Task: estimate the r²SCAN result for Fe$_{7}$Pb (I4/mmm).
Answer: theoretical band gap 0.00 eV

Task: estimate the HSE06 result for CsHI2 (I4/mcm).
Answer: theoretical band gap 4.79 eV

Task: estimate the HISS result for Fe$_{4}$ZnGa$_{3}$ (R-3m) (-2.4% uniaxial strain along [1-100], other dimensions held).
Answer: theoretical band gap 0.00 eV

Q: What does r²SCAN give for Hg$_{2}$Zn$_{2}$SeTe$_{3}$ (P3m1) (on the lattice of Pb2Zn2SeTe3)?
A: The theoretical band gap is 0.00 eV.